homogeneous gas reaction in which Pt(CH₃)₂(CO)₂ and AlH₃ swap ligands to yield PtH(CH₃)(CO)₂ and AlH₂(CH₃) by ωB97X-D3(BJ) → r(Pt–H) for the bond formed in the first product 1.60 Å, Mayer bond order of the first product's new platinum–hydrogen bond 0.85, Hirshfeld charge q(Pt) in the first product 0.19 e, r_Al–C (new bond in product 2) 1.95 Å, Mayer bond index for the Al-C bond formed in the second product 1.07, Al Hirshfeld charge (product 2) 0.52 e